Calculations on a neutral O-site vacancy (V_O) (site 2 of 3) in FeSO4 (Pmn2_1) (supercell size: 24 atoms) with LDA+U (remark: not the ground state) yield a net spin moment of the cell of 16 μB and a largest spin moment on one atom of 3.805 μB.
With r2SCAN meta-GGA, we obtain for substitutional Cl on the Br site (Cl_Br) in Cs2NpBr6 (Fm-3m) (1-in-24 replacement) (remark: not the ground state) a net spin moment of the cell of 12 μB and a largest spin moment on one atom of 3.316 μB.
With r2SCAN+D3(BJ)-ATM, we obtain for a neutral P-site vacancy (V_P) (site 5 of 5) in Ga6AlP5As2 (Cm) (supercell size: 42 atoms) a net spin moment of the cell of 1 μB and a largest spin moment on one atom of 0.155 μB.
With r2SCAN+rVV10, we obtain for the neutral H self-interstitial (H_i) in LiYB4H16 (P-42m) (supercell size: 44 atoms) a net spin moment of the cell of 1 μB and a largest spin moment on one atom of 0.352 μB.